Simulation summary

We ran HSE on the (010) surface of C6H4Cl2CuN2S in P21/m (ending in H over C, from the bulk band edges) and found that its ionization potential is 5.9 eV. When the (100) face of cation-ordered rock-salt trilithium niobate (Li3O3 termination above NbO, from the bulk band edges) is calculated with HSE, the electron affinity is 1.8 eV. We ran r²SCAN on the (101) face of HfMnSi in Pnma (HfSi termination above Hf) and found that its mean in-plane tensile surface stress is 1.4 N/m. When a statistically disordered mixed crystal of Sc0.75Mn0.25S in Fm-3m is calculated with r²SCAN, the formation enthalpy is -1.8 eV atom⁻¹. When the point defect C_N in monoammine lithium borohydride in Pnma (in equilibrium with the host's decomposition products) is calculated with r2SCAN+rVV10 with HSE06 band edges, the midgap formation energy is 2.29 eV. We ran r²SCAN on a statistically disordered mixed crystal of Sc1.958Al0.042O3 in Ia-3 and found that its mixing enthalpy ΔH_mix is 6.3 meV/atom, its regular-solution interaction parameter is 0.768 eV per shared site, its density ρ is 3.85 g/cm³ and its deviation from Vegard's law, (V − V_Vegard)/V_Vegard is 0.0 %. When the point defect Cl_S in CuScS2 in P3m1 (1a site (0, 0, 0.62), most favorable growth conditions for the defect) is calculated with r2SCAN with HSE06 band edges, the formation energy in the +1 charge state with the Fermi level at the valence band maximum is -0.19 eV and the formation energy in the 0 charge state with the Fermi level at the valence band maximum is 1.67 eV. When the (001) face of PrTeCl in P4/nmm (a half layer of Cl termination above Pr, from the bulk band edges) is calculated with r2SCAN+rVV10 (remark: 4f levels left out), the electron affinity is 5.2 eV.